First-principles data

Si substituting for C close to the interface between Al2O3 and 4H-SiC(0001), depth 3.2 Å in 4H-SiC from interface 2, C-face (000-1) 4H-SiC/Al2O3, 4-fold Si-coordinated site by HISS (remark: one site in one model; shallow levels aren't counted) → stable charge with the Fermi level at the VBM of 4H-SiC 1 e, stable charge with the Fermi level at the CBM of 4H-SiC -2 e